Compound & Symmetry & System & Functional & Remark & Result \\
\hline
NaY(PO$_{4}$)F & #12 & point defect $\mathrm{S_{F}}$, in the growth environment that most promotes this defect & r2SCAN with HSE06 band edges & further charges may be stable & charge-state +1 formation energy (E$_{F}$ at the VB maximum) 0.20 eV \\
SrBi2Nb2O9 & Cmc21 & Ti on Nb's site, in the growth that favours it most & r2SCAN with HSE06 band edges & further charges may be stable & charge-state +1 formation energy (E$_{F}$ at the VB maximum) 0.27 eV; charge-state -1 formation energy (E$_{F}$ at the VB maximum) 2.22 eV \\
Ti$_{3}$Sn$_{7}$O$_{20}$ & #65 & point defect $\mathrm{Al_{Sn}}$, 2c site (0.5, 0, 0.5), most favorable growth conditions for this defect & r2SCAN with HSE06 band edges & further charges may be stable & charge-state 0 formation energy (E$_{F}$ at the VB maximum) 2.08 eV \\
Sr$_{3}$CaO$_{4}$ & #65 & point defect $\mathrm{Ca_{i}}$, in the growth environment that most promotes this defect & r2SCAN with HSE06 band edges & further charges may be stable & charge-state +1 formation energy (E$_{F}$ at the VB maximum) 1.61 eV \\
Bi4Ge3O12 & I-43d & interstitial Bi, in the growth that favours it most & r2SCAN with HSE06 band edges & - & charge-state +1 formation energy (E$_{F}$ at the VB maximum) 0.87 eV \\
Ba$_{2}$TiS$_{4}$ & #62 & point defect $\mathrm{S_{i}}$, in the growth environment that most promotes this defect & r2SCAN+rVV10 with HSE06 band edges & - & charge-state -2 formation energy (E$_{F}$ at the VB maximum) 4.80 eV \\
HfO2 & Pca21 & interstitial K, in the growth that favours it most & r2SCAN with HSE06 band edges & further charges may be stable & charge-state +1 formation energy (E$_{F}$ at the VB maximum) 3.04 eV; charge-state 0 formation energy (E$_{F}$ at the VB maximum) 7.61 eV \\
tetragonal yttrium oxyfluoride & - & point defect $\mathrm{O_{F}}$, in the growth environment that most promotes this defect & r2SCAN with HSE06 band edges & - & charge-state 0 formation energy (E$_{F}$ at the VB maximum) 1.07 eV; charge-state -1 formation energy (E$_{F}$ at the VB maximum) 2.47 eV \\
Sr2GeO4 & P21/c & As on Ge's site, in the growth that favours it most & r2SCAN with HSE06 band edges & - & charge-state 0 formation energy (E$_{F}$ at the VB maximum) 1.34 eV \\
inverse spinel Zn2SnO4 & Imma & Al on Sn's site, in the growth that favours it most & r2SCAN with HSE06 band edges & further charges may be stable & charge-state 0 formation energy (E$_{F}$ at the VB maximum) 1.88 eV \\
baddeleyite (zirconium dioxide) & - & point defect $\mathrm{Pt_{Zr}}$, in the growth environment that most promotes this defect & r2SCAN with HSE06 band edges & - & charge-state +2 formation energy (E$_{F}$ at the VB maximum) -0.01 eV; charge-state +1 formation energy (E$_{F}$ at the VB maximum) 0.40 eV \\
Ag$_{2}$Zn$_{3}$F$_{8}$ & #12 & point defect $\mathrm{Zn_{Ag}}$, in the growth environment that most promotes this defect & r2SCAN with HSE06 band edges & - & charge-state +1 formation energy (E$_{F}$ at the VB maximum) -0.75 eV; charge-state 0 formation energy (E$_{F}$ at the VB maximum) 2.73 eV \\
chalcopyrite silver thiogallate & #122 & point defect $\mathrm{Ga_{i}}$, in the growth environment that most promotes this defect & r2SCAN with HSE06 band edges & further charges may be stable & charge-state +3 formation energy (E$_{F}$ at the VB maximum) -0.53 eV; charge-state +2 formation energy (E$_{F}$ at the VB maximum) 0.64 eV \\
BTO & #38 & point defect $\mathrm{Ti_{i}}$, in the growth environment that most promotes this defect & r2SCAN with HSE06 band edges & further charges may be stable; By its imaginary polar vibration the perfect crystal would distort at 0 K, and these numbers are for the undistorted form & charge-state +2 formation energy (E$_{F}$ at the VB maximum) -2.36 eV \\
Ca2HfO4 & Pbam & Ca on Hf's site, in the growth that favours it most & r2SCAN with HSE06 band edges & further charges may be stable & charge-state -1 formation energy (E$_{F}$ at the VB maximum) 3.65 eV; charge-state -2 formation energy (E$_{F}$ at the VB maximum) 5.30 eV \\
V2O5 & C2/m & Si on V's site, in equilibrium with the phases into which the crystal would decompose & r2SCAN+rVV10 with HSE06 band edges & - & charge-state +2 formation energy (E$_{F}$ at the VB maximum) 0.08 eV; charge-state 0 formation energy (E$_{F}$ at the VB maximum) 2.84 eV; charge-state -1 formation energy (E$_{F}$ at the VB maximum) 4.66 eV \\
PbTiO3 & C2/c & Bi on Pb's site, in the growth that favours it most & r2SCAN with HSE06 band edges & further charges may be stable & charge-state +1 formation energy (E$_{F}$ at the VB maximum) -2.09 eV \\
luzonite-type InGa$_{3}$N$_{4}$ & - & point defect $\mathrm{N_{i}}$, in equilibrium with the host's decomposition products & r2SCAN with HSE06 band edges & further charges may be stable & charge-state +3 formation energy (E$_{F}$ at the VB maximum) 1.77 eV \\
Ag2W2O7 & P-1 & Nb on W's site, site 2i at 0.23 0.79 0.05, in equilibrium with the phases into which the crystal would decompose & r2SCAN with HSE06 band edges & further charges may be stable & charge-state +1 formation energy (E$_{F}$ at the VB maximum) 1.92 eV; charge-state 0 formation energy (E$_{F}$ at the VB maximum) 1.20 eV; charge-state -1 formation energy (E$_{F}$ at the VB maximum) 1.78 eV \\
CaCuN & #131 & point defect $\mathrm{Ca_{Cu}}$, in the growth environment that most promotes this defect & r2SCAN with HSE06 band edges & further charges may be stable & charge-state +1 formation energy (E$_{F}$ at the VB maximum) 0.54 eV \\
B-Nb2O5 & C2/c & C on O's site, site 8f at 0.11 0.45 0.97, in the growth that favours it most & r2SCAN with HSE06 band edges & - & charge-state +4 formation energy (E$_{F}$ at the VB maximum) -8.34 eV; charge-state +2 formation energy (E$_{F}$ at the VB maximum) -1.97 eV; charge-state +1 formation energy (E$_{F}$ at the VB maximum) 1.15 eV; charge-state -1 formation energy (E$_{F}$ at the VB maximum) 8.07 eV; charge-state -2 formation energy (E$_{F}$ at the VB maximum) 10.96 eV \\
cubic barium fluoride & #225 & point defect $\mathrm{S_{F}}$, in the growth environment that most promotes this defect & r2SCAN with HSE06 band edges & further charges may be stable & charge-state +3 formation energy (E$_{F}$ at the VB maximum) -6.12 eV; charge-state +2 formation energy (E$_{F}$ at the VB maximum) -3.65 eV; charge-state +1 formation energy (E$_{F}$ at the VB maximum) -0.79 eV \\
cesium hexafluorohafnate & #164 & point defect $\mathrm{Ba_{Cs}}$, in the growth environment that most promotes this defect & r2SCAN with HSE06 band edges & further charges may be stable & charge-state 0 formation energy (E$_{F}$ at the VB maximum) 0.88 eV \\
CuNbO$_{3}$ & #14 & point defect $\mathrm{W_{Nb}}$, in the growth environment that most promotes this defect & r2SCAN with HSE06 band edges & further charges may be stable & charge-state +1 formation energy (E$_{F}$ at the VB maximum) -0.37 eV; charge-state 0 formation energy (E$_{F}$ at the VB maximum) 1.38 eV \\